{"formula": "tetragonal CuZn2GaTe4", "sg": "#121", "xc": "full matrix elements in PBEsol, on HSE06's bands", "remark": "not converged", "μn computed using full matrix elements [cm²/(V s)]": 2100}
{"formula": "tetragonal Ga2SiTe", "sg": "#122", "case": "carriers: electrons", "xc": "full matrix elements in PBEsol, on HSE06's bands", "μn computed using full matrix elements [cm²/(V s)]": 230}